Ir4Cu3CaO12 [Im-3, #204], point defect Ga_Cu, substitution level 1/6
functional: TM
electronic density of states near the Fermi level (within about 0.4 eV): 0.556 states/eV per atom

Rh4CrTi5 [P4/mmm, #123], (110) face, film thickness 6.3 Å
functional: GGA-PBEsol
spin polarization near the Fermi level: -7.87 %
maximum site-projected spin moment: 2.367 Bohr magnetons

Y2SiS [I4_1/amd, #141], neutral point defect S_i, calculated in a cell of 32 atoms
functional: r2SCAN meta-GGA
electronic density of states near the Fermi level (within about 0.4 eV): 0.208 states/eV per atom

Pt3Zr2Si4 [Cmce, #64], (110) face, film thickness 5.1 Å
functional: DFT-LDA
electronic density of states near the Fermi level (within about 0.2 eV): 0.485 states/eV per atom

Ir2VTe3Se3 [Cm, #8]
functional: SevenNet-0 (machine-learned potential)
S-wave velocity of the polycrystalline material: 1.589 km/s
elastic Debye temperature θ_D: 188.2 K

Co2ZnSi, (110) film, about 11 Å thick (on the ordered crystal's own axes), with Ni for the outermost Co
functional: HSE06 hybrid DFT
net magnetization: 0.33 μ_B/atom

La5Sb3Br [P6_3/mcm, #193], neutral point defect H_i, supercell size: 36 atoms, reference: pure elements
functional: SevenNet-0 (machine-learned potential)
formation energy: -0.56 eV

Mg5YAg6 [P2/m], (001) surface, 14.2 Å film
functional: HSE06 hybrid DFT
calculated energy band gap: 0.00 eV

Mg2GaPN4 [Pmn21], Cu substituting for Mg, 25% Cu
functional: DFT-LDA
calculated largest eigenvalue gap in the neighborhood of the Fermi level: 1.781 eV
calculated energy gap between occupied and unoccupied states: 0.000 eV

AgHf, (001)-cut slab, ca. 13 Å thick
functional: HSE06 hybrid DFT
electronic density of states near the Fermi level (within about 0.2 eV): 0.605 states/eV per atom

Al6Co5 [C2/m, #12], point defect Fe_Co (14-fold site), substitution level 1/15
functional: SevenNet-0 (machine-learned potential)
substitutional energy: 0.26 eV

Ni2Zr5 [C2/c, #15], (100) face, film thickness 7.6 Å
functional: TM
remark: doubtful: it includes the strain energy of another functional's geometry
surface energy γ: 2.18 J m-2

Pd4W [R-3m, #166]
functional: GGA-PBEsol
electronic density of states near the Fermi level (within about 0.2 eV): 1.129 states/eV per atom

Pt2AuLa [Cmcm, #63]
functional: r2SCAN meta-GGA
electronic density of states near the Fermi level (within about 0.4 eV): 0.504 states/eV per atom

Sn3AgRh4Sr2 [P-4m2, #115], neutral point defect Sn_Rh (site 1 of 3), supercell size: 30 atoms, reference: pure elements
functional: r2SCAN meta-GGA
formation energy: 1.74 eV

WO2Cl2 [Cc], sheet, 2 layers
functional: rVV10
remark: doubtful
direction-averaged hole mass m_h (harmonic mean): 1.976 m_0